Simulation summary

HfZr2O6 (space group C2/c); r2SCAN; net magnetization 0.0 μB per atom
Cs2KTlF6 (space group Fm-3m); HSE06; net magnetization 0.0 μB per atom
Sc2GeF8 (space group Cmm2); r2SCAN+rVV10; net magnetization 0.0 μB per atom
W3Te2S15 (space group P1); r2SCAN+rVV10; net magnetization 0.0 μB per atom
FeVOF6 (space group Cmc21); r2SCAN+rVV10; net magnetization 0.0 μB per atom
AgLuF4 (space group I4/mcm); r2SCAN; net magnetization 0.0 μB per atom
AlO(OH) (space group Pmn21); optB86b-vdW; net magnetization 0.0 μB per atom
Na2NiTiO4 (space group P2/m); r2SCAN; net magnetization 0.0 μB per atom